Simulation summary

formula  symmetry  system  theory  remark  surface energy [J/m²]  expt.
ordered Ta0.5Nb0.5B (010) surface  Amm2, #38  4.9 Å film  SevenNet-l3i5 (machine-learned potential)  -  3.7  -
Zr-Au compound Zr2Au  I4/mmm, #139  (100) surface, 5.0 Å film  r2SCAN  -  1.9  -
GeSiN2O (001) surface  P21, #4  9.7 Å film  PBE  -  1.4  -
PtPdGe2  Pmc21  (010) surface, 6.1 Å film  BLYP  doubtful: it includes the strain energy of another functional's geometry  1.0  -
IrRhPd2  C2/m  (010) surface, 4.1 Å film  LDA  doubtful: it includes the strain energy of another functional's geometry  2.9  -
W3Mo2  Fmmm  (010) surface, 4.5 Å film  SevenNet-l3i5 (machine-learned potential)  -  2.9  -
alpha-NaAlO2  R-3m  (11-20) surface, 5.7 Å film  r2SCAN  -  1.4  -
ordered Ga0.5In0.5Sb (11-20) surface  P3m1, #156  9.1 Å film  SevenNet-l3i5 (machine-learned potential)  -  0.3  -
hexagonal zinc telluride (10-10) surface  P63mc, #186  11.1 Å film  PBE+D3(BJ)  doubtful: it includes the strain energy of another functional's geometry  0.5  ZnTe (F-43m): surface energy 0.56 J/m² ((110) face, fracture energy, fracture experiments)
scandium aluminate (100) surface  C2/m, #12  10.6 Å film  LDA  doubtful: it includes the strain energy of another functional's geometry  2.0  -
TiSiO4  Cmmm  (100) surface, 9.4 Å film  PBE  -  0.7  -
W-Mo compound WMo2  I4/mmm, #139  (110) surface, 6.6 Å film  PBEsol  -  3.4  -
BaHCl  P4/nmm  (100) surface, 11.1 Å film  PET-OMAD-S (machine-learned potential)  -  0.5  -
indium copper antimonide InCu2Sb  P-6m2, #187  (11-20) surface, 10.5 Å film  AM05  -  1.0  -
TaNbAsP  Imm2  (010) surface, 10.3 Å film  LDA  doubtful: it includes the strain energy of another functional's geometry  2.9  -
calcium cadmium arsenide CaCd2As2  P-3m1, #164  (11-20) surface, 6.6 Å film  PBEsol  -  0.8  -
lithium scandate (001) surface  P41212, #92  8.2 Å film  rigid-ion Morse (force field)  -  1.3  -
Mg-Ru compound Mg3Ru2  P4132, #213  (001) surface, 5.2 Å film  MACE-MPA-0 (machine-learned potential)  -  1.4  -
Ga2NAs (11-20) surface  P3m1, #156  5.4 Å film  PET-OMat-S (machine-learned potential)  -  0.3  -
barium pernitride (010) surface  C2/c, #15  6.5 Å film  PET-MAD-S 1.6 (machine-learned potential)  -  0.7  -
monoclinic zirconium dioxide (100) surface  P21/c, #14  15.2 Å film  PBE  doubtful: it includes the strain energy of another functional's geometry  1.4  ZrO2 (monoclinic, P21/c): mean surface energy 2.9 J/m² (surface enthalpy, hydrated surface, averaged over facets, calorimetry on nanoparticles)
nickeline (NiAs)  P63/mmc  (10-10) surface, 6.2 Å film  r2SCAN  -  1.0  -
Al2GaP2As (11-20) surface  P3m1, #156  7.8 Å film  LDA  -  1.0  -
SiO2  I-4  (110) surface, 6.3 Å film  PBE+D3  doubtful: it includes the strain energy of another functional's geometry  1.7  SiO2 (amorphous): mean surface energy 0.27 J/m² (surface enthalpy)
ordered Mg0.5Cd0.5S (11-20) surface  P3m1, #156  6.2 Å film  PET-OMAD-S (machine-learned potential)  -  0.5  -
Mg-Al compound MgAl5  C2/m, #12  (010) surface, 8.8 Å film  PBEsol  -  1.0  -
iridium nickel silicide IrNiSi2  Pmn21, #31  (100) surface, 5.2 Å film  PBE  -  1.9  -
barium gallium arsenide BaGa2As2  P21/c, #14  (010) surface, 19.7 Å film  PBEsol  -  0.8  -
silver thallium telluride AgTlTe  Pnma, #62  (010) surface, 9.7 Å film  LDA  doubtful: it includes the strain energy of another functional's geometry  0.4  -
W2MoSiGe5 (001) surface  C2, #5  13.5 Å film  RPBE  doubtful: it includes the strain energy of another functional's geometry  0.9  -
In2SbBi (010) surface  P21/m, #11  7.2 Å film  LDA  doubtful: it includes the strain energy of another functional's geometry  0.6  -
LaRu2Si2  I4/mmm  (100) surface, 4.2 Å film  PBE  doubtful: it includes the strain energy of another functional's geometry  2.0  -